First-principles data

zinc-blende boron monophosphide, Br_P center | DD-RSH-CAM | distance from the Br atom to its nearest neighbour, B (charge +1) 2.15 Å | displacement of the Br atom from the lattice site (charge +1) 0.03 Å | distance from the Br atom to its nearest neighbour, B (charge 0) 2.15 Å | displacement of the Br atom from the lattice site (charge 0) 0.02 Å